With ωB97M-V//ωB97X-D3(BJ), we obtain for gaseous NClBr⁻ (triplet, in loosely held pieces, anion of: bromochloronitrogen) an electronic energy difference (singlet minus triplet) of 0.34 eV.
Calculations on the reaction O-H* + MoO2Br2 → O-MoO2Br* + HBr on a-WO$_{3}$ with 4.1 OH/nm² (W native oxide model) (lateral cell area: 1.46 nm²) with ωB97M-V//r²SCAN+rVV10 (remark: r2SCAN+rVV10 missed its lab check on barriers; one patch of a glass that a learned potential made) yield an energy barrier with respect to the adsorbed state of 0.83 eV and a ΔE‡ relative to the separated reactants of 0.06 eV.